B-O bond-breaking reaction in wet etching of borosilicate glass (modeled as a B(OH)2-OSi(OH)3 cluster) by aqueous OH⁻, explicit solvation by 3 further H2O, 1 mol dm⁻³ etchant, by an associative mechanism
functional: PBE0-D3(BJ)/SMD//B3LYP-D4
remark: this method missed its lab check
maximum Gibbs energy rise from the reactants or any minimum to a later transition state at 25 °C: 46.6 kJ/mol
log10 k (Eyring, per bond, k in s⁻¹, 25 °C, 1 M etchant): 4.6